First-principles data

| compound | symmetry | functional | result |
|---|---|---|---|
| VF4 | P21/c | r²SCAN+U+rVV10 | mdh* 22 m_e; effective density of states for holes at T = 300 K 2.7e+21 cm^-3; separation of the two highest valence bands in the VBM spin channel 2.17 eV |
| BaSr4Pd | C2/m | r2SCAN meta-GGA | ΔHf -0.20 eV/atom |
| orthorhombic Ta5Ru6Sb | No. 71 | r2SCAN meta-GGA | average interband dielectric loss factor ε″ over the 800–2500 nm band 28 |
| orthorhombic HfVFe | No. 38 | r2SCAN meta-GGA | μ0M 0.21 T; spin polarisation at the Fermi level 32 % |
| cubic InGa3 | No. 225 | r2SCAN meta-GGA | electron occupation of the 4p subshell per gallium atom 1.7; occupied Ga 4p band centre relative to EF -4.04 eV |
| rhombohedral La2CuZn16 | No. 160 | r2SCAN meta-GGA | mean La Bader volume 22.2 Å^3; mean Cu Bader volume 14.7 Å^3; mean Zn Bader volume 15.5 Å^3 |
| tetragonal NbPd4Pt4 | No. 139 | r2SCAN meta-GGA | electric field gradient Vzz at Nb -3.20 ×10²¹ V/m²; ηQ(Nb) 0.00; magnitude of CQ(Nb) 24.7 MHz; highest NQR transition frequency for Nb 4.12 MHz; electric field gradient Vzz at Pd 4.30 ×10²¹ V/m²; ηQ(Pd) 0.38 |
| SrAuGa4 | Cmcm | r2SCAN meta-GGA | electron occupation of the 5d subshell per gold atom 9.5; occupied Au 5d band centre relative to EF -5.65 eV; electron occupation of the 4s subshell per gallium atom 1.3; occupied Ga 4s band centre relative to EF -6.00 eV; electron occupation of the 4p subshell per gallium atom 2.2; occupied Ga 4p band centre relative to EF -3.32 eV |